Simulation summary

Compound; Symmetry; System; Theory; Remark; Result
substitution of C2H3O2⁻ for H2O in aqueous [Mn(H2O)6]³⁺ to form [Mn(C2H3O2)(H2O)5]²⁺; -; ligand, in any protonation state: acetate; r2SCAN-D4/SMD//B3LYP-D4 with 12 explicit outer waters; "the same calculation in ωB97M-V/SMD missed its lab check; the method's mean absolute error on like measurements is 2.9 log units"; lg K for complex formation at 25 °C 6.9
4H-SiC; P6_3mc, No. 186; vanadium substituting for silicon neighboring scandium substituting for silicon, kk configuration on Si sites, total magnetic moment 1 μ_B for q = -1 and 2 μ_B for q = -2; DFT (r2SCAN); "the pair isn't bound at some charges; such barriers missed their lab check, and real ones can be far lower"; "classical barrier for electron capture at charge state -1 (configuration-coordinate diagram) 0.04 eV; electron capture barrier from Marcus theory (initial charge state -1) 0.04 eV"
bilayer CaBr2 with CdI2-type layers in parallel AbC AbC registry; -; stacking order: bottom → top, anions: uppercase; optB86b-vdW; not checked against measurements; "valence band edge referenced to the upper vacuum level -7.543 eV; CBM energy referenced to the top-surface vacuum level -2.842 eV"
clean AlN(10-10); -; "Si atom (in H7NSi3; bonded to 2 H and N, and to N of the surface; one of 2 alike) of reacted trisilylamine (split into H7NSi3 (on N) and 2 × H (on Al)), surface concentration Γ = 1.08 nm⁻²"; r2SCAN on r2SCAN+rVV10 geometries; other products may be lower; "atoms-in-molecules (AIM) charge on Si in the ground state 2.85 e; final-state Bader charge of Si, including the core-hole charge 2.37 e; increase in the adsorbate's Bader electron population with the core hole (an overestimate of the charge transfer) 0.45"
β-Ga2O3; C2/m, No. 12; manganese substituting for gallium, Ga(oct) site, charge state 0, spin S = 4/2, [defect] = 1 × 10²⁰ cm⁻³, directional average; r2SCAN + T-matrix and Boltzmann transport; "this method missed its lab check; leaves out scattering by the defect's spin or reorientation; probably a little high, from the phonon mesh"; "relative decrease in lattice thermal conductivity κ_L at room temperature 7.8 %; excess thermal resistivity at room temperature 4.5 m K/kW"
complexation of [Pd(H2O)4]²⁺ by C10H12N2O8⁴⁻ in aqueous solution, forming [Pd(C10H12N2O8)]²⁻ and releasing 4 H2O; -; ligand, in any protonation state: ethylenediaminetetraacetate; PBE0-D3(BJ)/SMD//B3LYP-D4 with 12 explicit outer waters; "the same calculation in ωB97M-V/SMD missed its lab check; the method's mean absolute error on like measurements is 3.3 log units; a structure keeps a stray imaginary mode"; lg K for complex formation at 25 °C 36.7
gaseous PbH4; -; name: lead tetrahydride; binary-encounter-Bethe (BEB) theory on Hartree-Fock orbitals with an ωB97M-V threshold; "this method missed its lab check; too low, as an outer core shell is left out"; maximum total electron ionization cross section σ_max 6.53 Å²
hexagonal NbB2; P6/mmm, No. 191; antimony diffusing by the vacancy mechanism, substituting for Nb, as a complex with a vacant Nb site; DFT (r2SCAN); "not checked against measurements; the ideal crystal is unstable in this method; activation energies built on it missed their lab check"; "barrier to migration parallel to the (001) plane 5.12 eV; upper bound on the barrier to 3D long-range migration, E_m 7.82 eV; highest saddle-point energy for solute jumps, relative to the most stable solute–vacancy pair 1.59 eV"
rearranged form of amorphous SiO2 with F; -; one impact of a neutral 25 eV Xe atom, incident along the normal, on a line that passes 0.56 Å from F 1.4 Å below the top and 0.92 Å from Si 2.3 Å below the top, slab at 0 K, at the moment of the greatest force on the projectile; PBEsol on r2SCAN geometries; "not checked against measurements; one trajectory, not a mean; a learned potential made the glass"; potential energy change ΔE_pot from the resting slab and far-off projectile 4.08 eV
bare β-Si3N4(0001); -; "reaction Ti(NMe2)3* → Ti(NMe2)2* + NMe2* (further dissociation; following Ti(NMe2)4 → Ti(NMe2)3* + NMe2*; the grafted Ti is bonded to three N of the surface), computational cell spanning 1.50 nm^2"; transition-state theory on rev-vdW-DF2//r2SCAN+rVV10; "not checked against measurements; the saddle may be that of another motion"; "common logarithm of the rate constant in s⁻¹ for passing over the barrier from the start of the reaction path at 100 °C 5.0; common logarithm of the rate constant in s⁻¹ for passing over the barrier from the start of the reaction path at 200 °C 6.7; common logarithm of the rate constant in s⁻¹ for passing over the barrier from the start of the reaction path at 300 °C 7.8; common logarithm of the rate constant in s⁻¹ for passing over the barrier from the start of the reaction path at 400 °C 8.6"
Ge(111), with one H on each top Ge atom; -; etch step (*Ge)GeHF2 → *GeF + GeHF(g) (GeHF leaving), 1.25 nm² cell; r2SCAN+rVV10; the saddle covers only part of the step; "Ge-F distance at the transition state (a bond that the reaction forms) 2.08 Å; scissile Ge–F bond length in the transition structure 1.96 Å; TS bond distance of the Ge–Ge bond cleaved in the reaction 2.72 Å"
Zr at the Σ13 (31-40)[0001] STGB in hcp Ru; -; solute on the roomiest Ru site, 0.83 nm² of boundary per solute atom; DFT (r2SCAN); this method missed its lab check; segregation energy ΔE_seg from a bulk Ru substitutional site (negative if bound) -1.81 eV
a single Mn adatom on Cu(110) under 3% of biaxial tension; -; -; RPBE; "the same calculation in r2SCAN+rVV10 missed its lab check on metal adatoms; the adatom is metastable, as it's lower once it enters or rearranges the surface"; E_b of the adatom relative to the free atom (negative = bound) -2.537 eV
clean InAs(110) surface; -; etch step CH3F(g) → CH3 (on 1 As) + F (on 1 In) (CH3F breaking its C-F bond), lateral cell size: 1.57 nm²; HSE06-D3(BJ)//r2SCAN+rVV10; not checked against measurements; "E_a (from the adsorbed state) 0.85 eV; saddle-point energy relative to the separated-reactant asymptote 0.45 eV; reverse activation energy 1.63 eV"
oxygen interstitial defect in a-Ga-Zn-O, Ga/Zn = 1/1; -; site hosting a peroxide anion at net defect charge 0, cation–O distances 1.93 Å (Ga) and 2.02 Å (Zn) for one atom, 1.96 and 1.96 Å (both Zn) for the other; HSE06 (relaxed in HSE06); "a learned potential made the glass; not checked against measurements, and a related check on crystals missed; one site in one model; may include the glass's own relaxation"; U_eff -0.36 eV
amorphous In-Ga mixed oxide with a molar In-to-Ga ratio of 2:1; -; "In atom (bonded to 5 O; to 6 O without the defect; 2.60 Å from the defect) at an O vacancy (charge 0; the missing O was bonded to 4 In; nearest metals In at 1.6 Å, In at 2.2 Å, In at 2.2 Å, In at 2.6 Å and In at 3.6 Å)"; HSE06 on r2SCAN geometries; "such values missed their lab check, which had only other elements; a learned potential made the glass"; indium-115 quadrupolar coupling C_Q -268 MHz
monoclinic ZrO2; P2_1/c, No. 14; platinum substituting for zirconium, charge -3, spin 1/2, about C1 symmetry, nucleus: Pt with 4 O at 2.02 to 2.33 Å and 1 Zr at 2.79 Å, part of the defect and with the most spin; DD-PBE0 on HSE06 geometries; this charge is never the stable one; net spin within the atom's Voronoi cell 0.632 electrons
pristine (001) facet of m-HfO2; -; "surface Hf atom (bonded to 6 O, and to F of the adsorbate; 1.0 Å below the adsorbate-free surface's top heavy atom; one of 2 alike) beside intact adsorbed MoF6, surface concentration Γ = 0.95 nm⁻²"; PBEsol ΔSCF on r2SCAN+rVV10 geometries; "its lab check passed, but had no case like this; the surface is metastable, as it has a lower form; partly dissociated, with a bond stretched by over 18%; its calibration, in a metal, may not carry over; at best metastable, as a reacted form is lower; a bond of the surface opens; less sure for a transition metal in a compound"; Hf 4f7/2 binding energy (referenced to the vacuum level of the adsorbate-free surface, calibrated to one measured line) 21.76 eV
clean 2×1-reconstructed Si(001) surface; -; band of the Ge-Si stretch of SiH2 bonded to Cl and Ge (one mode per cell) at the reacting site after the step SiH3Cl(g) → SiH2Cl* + H* (at neighbouring atoms of two dimers in one row (bare Si and bare Ge)), slab model with a cell area of 2.4 nm²; rev-vdW-DF2; the product may have lower forms; harmonic vibrational wavenumber ν̃ 340 cm^-1
boron-containing Σ = 3 (110) twist boundary in body-centred cubic W; -; solute coverage 1.17 atoms/nm²; DFT (r2SCAN); this method missed its lab check; energy change on moving the solute from its most stable bulk W site to the most stable segregation site (negative if bound) -1.66 eV
W_1 on Ag(100); -; -; transition-state theory on r2SCAN+rVV10; "this method missed its lab check on barriers; the prefactor is assumed, and may be tenfold off"; "exchange rate per path with a surface atom at 25 °C 9500 s⁻¹; exchange rate per path with a surface atom at 100 °C 460000 s⁻¹; exchange rate per path with a surface atom at 250 °C 3.8e+07 s⁻¹; exchange rate per path with a surface atom at 400 °C 4.4e+08 s⁻¹"
Si0.5Ge0.5(100)-(2×1):H (one H per dimer atom); -; etch step (*Ge)(*Si)(*SiH)Ge(OH) + H2O(g) → (*Si)(*SiH)Ge(OH)2 + *GeH (H2O breaking the Ge-Ge back bond), Ge site, starting neighbours O 1.81 Å, Si 2.40 Å, Si 2.47 Å, Ge 2.45 Å, the 2.45 Å bond breaks, 1.22 nm² surface cell; transition-state theory on HSE06-D3(BJ)//r2SCAN+rVV10; "r2SCAN+rVV10 missed its lab check on barriers; one random arrangement of the alloy"; "common logarithm of the rate in s⁻¹ per empty site for crossing the barrier from the gas at 1 Torr and 25 °C -21.6; common logarithm of the rate in s⁻¹ per empty site for crossing the barrier from the gas at 1 Torr and 250 °C -11.7; common logarithm of the rate in s⁻¹ per empty site for crossing the barrier from the gas at 1 Torr and 600 °C -6.2; log10 k (k in s⁻¹, reaction from the adsorbed state, 25 °C) -18.8; log10 k (k in s⁻¹, reaction from the adsorbed state, 250 °C) -6.1; log10 k (k in s⁻¹, reaction from the adsorbed state, 600 °C) 0.7"
a parallel bilayer of GaSe-type InS on SnSe2 in AbC AbbA stacking; -; sites lettered from the bottom, anions in capitals, strained to a common lattice; optB86b-vdW; not checked against measurements; "valence band edge referenced to the upper vacuum level -6.156 eV; CBM energy referenced to the top-surface vacuum level -5.413 eV"
amorphous InGaZnO4 surface with OH at an areal density of 6.9 nm⁻²; -; "O atom (in C2H6AlO; bonded to H and Al; accepting an H bond from O) of the adsorbed product of the step O-AlEt2* + H2O → O-AlEt(OH)* + C2H6 (earlier: AlEt3 monomer binds at O-H and loses Et as C2H6), surface concentration Γ = 0.86 nm⁻²"; PBEsol ΔSCF on r2SCAN+rVV10 geometries; "not checked against measurements; one small patch, and a learned potential made the glass; the surface is metastable, as it has a lower form; the product may have lower forms"; O 1s XPS peak shift in binding energy, referenced to O with 2 bonded H neighbours in H2O vapour -4.26 eV